With DFT-r2SCAN, we obtain for Ca diffusion in bulk fcc Rh (remark: this method missed its lab check) an energy of the substitutional Ca above the most stable state of Ca there of 0.00 eV and an energy of the pair of substitutional Ca and a vacancy on Rh sites above the most stable state of Ca there of 1.36 eV.